According to HSE06 on r2SCAN geometries, a Zn atom (bonded to 4 O; 3.78 Å from the defect) at an O vacancy holding one H (charge -1; as H on metal; the missing O was bonded to 1 In and 3 Zn; nearest metals Zn at 1.7 Å, Zn at 1.9 Å, In at 2.1 Å, Zn at 2.6 Å and Zn at 2.9 Å) in amorphous In-Zn oxide (In:Zn = 1:5) (remark: such values missed their lab check; a learned potential made the glass; it may ionize in a larger cell; metals trap two of the electrons, and in HSE06 such forms are almost never as stable as charge +1) has a C_Q (e²qQ/h) of ⁶⁷Zn of 12.1 MHz.